Calculated properties

Crystal; Symmetry; Case; Theory; Remark; Result
SnSSe; P3m1; neutral sulfur vacancy (V_S) (site 1 of 3), 36-atom simulation cell; PBE+D3(BJ); -; "mean outward relaxation of the nearest neighbours around the defect 0.026 angstrom; maximum host-atom displacement 0.690 angstrom"
Ge3Si3N8; P-6; neutral Si-on-Ge antisite, 42-atom cell, from the pure elements; DFT (LDA); doubtful: it includes the strain energy of another functional's geometry; defect formation energy -2.22 eV
BaAlGe; P-6m2; gallium substituting for aluminum (Ga_Al), +2.25% biaxial strain in the (0001) plane (indexed on the ordered cell), 1 in 8; WC; -; density of states within about 0.4 eV of the Fermi energy 0.550 states/eV per atom
ordered BiScS1.5Te1.5; Cm; -; PET-OMat-S+D3(BJ) (machine-learned potential); -; bulk modulus B 37 GPa
HfSi2N4; Pm; -; PET-OMAD-S (machine-learned potential); -; formation energy -1.22 eV/atom
BaAgNiP2; I-4m2; -; DFT (LDA); -; lowest q = 0 optical phonon frequency ν_opt (minus sign if imaginary) 73.76 cm-1
Si2GeO6; C2; -; HSE06@PBE; -; "calculated widest DOS gap near the Fermi level EF 6.477 eV; calculated HOMO-LUMO energy gap ΔEHL 6.477 eV"
CdAlGaS4; I-4; -; DFT-PBEsol; -; "vt (polycrystal) 2.507 km s⁻¹; elastic Debye temperature θD 296.0 K"
ordered W0.5Mo0.5N; P6_3/mmc; -; DFT-PBE; -; density of states within about 0.2 eV of the Fermi energy 0.334 states/eV per atom
YSc2N3; C2/m; sulfur substituting for nitrogen (S_N) (site 2 of 2), 1-in-15 replacement; MACE-MPA-0 (machine-learned potential); -; substitutional energy 0.23 eV
(11-20) ordered AlP0.5As0.5 surface; P3m1; 4.0 Å thick film; DFT-PBEsol; -; calculated bandgap 2.05 eV
SnGePCl; Pmn21; sheet, 1 layer; HSE06@PBE; -; calculated direct band gap 1.839 eV
(10-10) wurtzite aluminum phosphide surface; -; 16.8 Å thick film; DFT-HSE06; doubtful: the step to a band edge, which was taken from another method's bands, may not hold here; electron affinity 3.59 eV
(100) Pt2Ni3 surface; C2/m; 11.2 Å thick film; DFT-PBEsol; -; "density of states within about 0.2 eV of the Fermi energy 1.646 states/eV per atom; spin polarisation near the Fermi level -71.89 %; maximum spin magnetic moment on a single atom 0.853 Bohr magnetons"
ordered Sn0.25Ge0.25Si0.5O2; P-1; -; DFT-PBE; -; formation energy -1.94 eV/atom
GeSi3H; -; atomically thin sheet, outermost H replaced by Cl; DFT-PBEsol; -; electron affinity 5.27 eV